First-principles data

- Cu2GaBSe4 in I-4: DFT-r2SCAN total magnetic moment per atom 0.00 μ_B/atom
- Sr<sub>3</sub>MgSb<sub>2</sub>O<sub>9</sub> in P-3m1: DFT-r2SCAN total magnetic moment per atom 0.00 μ_B/atom
- Cu<sub>3</sub>Ti<sub>3</sub>S<sub>8</sub> in R-3m: DFT-r2SCAN total magnetic moment per atom 0.00 μ_B/atom
- ordered Mg<sub>0.8</sub>Zn<sub>0.2</sub>O in C2/m: DFT-HSE06 total magnetic moment per atom 0.00 μ_B/atom
- Ca<sub>3</sub>CoNb<sub>2</sub>O<sub>9</sub> in P2<sub>1</sub>/c: r2SCAN+U total magnetic moment per atom 0.00 μ_B/atom
- CuCdAlTe<sub>3</sub> in Cm: r2SCAN+rVV10 total magnetic moment per atom 0.00 μ_B/atom
- Sc2Pt5Al in Pbam: DFT-r2SCAN total magnetic moment per atom 0.00 μ_B/atom
- Ag2CdSiTe3Se in P1: r2SCAN+rVV10 total magnetic moment per atom 0.00 μ_B/atom